Calculated properties

Q: What does r2SCAN+rVV10 give for a single F adatom on Au(100) (remark: not checked against measurements)?
A: The ΔE_ads from the free atom (negative = exothermic) is -3.123 eV.

Task: estimate the r2SCAN meta-GGA result for an O atom (bonded to 3 Ga; 2.99 Å from the defect) at an O vacancy holding one H (charge +1; as H on metal; the missing O was bonded to 2 Ga and 1 Zn; nearest metals Ga at 1.7 Å, Zn at 3.0 Å, Ga at 3.0 Å, Ga at 3.2 Å and Ga at 3.5 Å) in amorphous oxide of Ga and Zn in the atomic ratio 2:1 (remark: such values missed their lab check; a learned potential made the glass; includes a lasting rearrangement of the glass).
Answer: ¹⁷O quadrupolar coupling constant C_Q 4.11 MHz and EFG asymmetry parameter η 0.52

Q: What does HSE06 on r2SCAN+rVV10 geometries give for Gd-substituted Pbca HfO2 (antipolar orthorhombic), Gd/(all cations) = 6.25%, compensating O vacancy site fraction = 1.56% (clamped to the polar phase's (001) plane at +3% biaxial strain, in its own lowest orientation, one quasi-random Hf30Gd2O63 cell) (remark: not checked against measurements)?
A: The relative energy (polar Pca2_1 film = 0) is -14.0 meV per formula unit.

Task: estimate the HSE06 hybrid DFT result for P on the O site in monoclinic Ga2O3 (on the O site with 3 Ga neighbours at a mean 1.91 Å, net spin 1 μB at charge 0 and 0 μB at charge -1) (remark: one charge is never the lowest (negative U); such values missed their lab check).
Answer: ΔE_rel at q = 0, initial geometry q = -1 1.08 eV, Huang–Rhys factor on the q = 0 potential energy surface, starting from the q = -1 structure 34, 1D effective phonon energy ħΩ, charge 0, 0/-1 CCD 26 meV, ΔE_rel at q = -1, initial geometry q = 0 1.13 eV, Huang–Rhys factor on the q = -1 potential energy surface, starting from the q = 0 structure 34 and 1D effective phonon energy ħΩ, charge -1, 0/-1 CCD 28 meV

Task: estimate the r2SCAN-D4/SMD//B3LYP-D4 result for HF-induced Si-H bond rupture in the Si(GeH3)3-H cluster of SiGe, with H3O⁺, in water (3 further explicit waters, etchant at 1 mol/L, its parts already together, direct path with no adduct) (remark: this method missed its lab check).
Answer: reactant-complex free energy at 25 °C, referenced to the free reactants 31.3 kJ mol⁻¹, Gibbs free energy of activation for Si–F bond formation, Si–H bond cleavage and 3 H transfers at 25 °C relative to the separated reactants 99.2 kJ mol⁻¹ and ΔG of the product complex vs. separated reactants (25 °C) -25.6 kJ mol⁻¹

Task: estimate the r2SCAN meta-GGA result for a Zn atom (bonded to 5 O; 3.59 Å from the defect) at an O vacancy with one H 4.2 Å away (charge -1; as H on metal; the missing O was bonded to 2 In and 2 Zn; the metals nearest to the vacant site are In at 1.6 Å, Zn at 2.0 Å, Zn at 2.5 Å, In at 3.1 Å and Zn at 3.3 Å) in amorphous oxide of In and Zn in the atomic ratio 1:2 (remark: such values missed their lab check; a learned potential made the glass; it may ionize in a larger cell; metals trap two of the electrons, and in HSE06 such forms are almost never as stable as charge +1).
Answer: C_Q(⁶⁷Zn) -16.7 MHz and EFG asymmetry parameter η 0.66

Task: estimate the LAK on r2SCAN geometries result for a Ga atom (with a share of the trapped electrons; neighbours O at 1.90, 1.91 and 1.91 Å; nearest metal Ga at 2.47 Å; 1.51 Å from the defect) at an O vacancy with one H 2.8 Å away (charge -1; as H on metal; the missing O was bonded to 3 Ga; the metals nearest to the vacant site are Ga at 1.5 Å, Ga at 1.6 Å, Ga at 2.3 Å, Ga at 2.9 Å and Ga at 3.1 Å) in amorphous oxide of Ga and Zn in the atomic ratio 5:1 (remark: such values missed their lab check; a learned potential made the glass; metals trap two of the electrons).
Answer: ⁷¹Ga quadrupole coupling C_Q (eQV_zz/h) -19.6 MHz and EFG asymmetry parameter η 0.24

Task: estimate the rev-vdW-DF2 result for the reaction Co(iPr-amd)2* → Co(CH3CH(CH3)NC(CH3)NC(CH3)CH3)(iPr-amd)* + H* on Co/Si-terminated CoSi(100) precovered with 3.8 I per nm² (1.56 nm² cell, iPr-amd: N,N'-diisopropylacetamidinate) (remark: this method missed its lab check on clean surfaces' barriers; the program warned about an electronic state; the search may have missed a lower arrangement of the layer).
Answer: forward barrier E_a,fwd, referenced to the adsorbed reactant 0.85 eV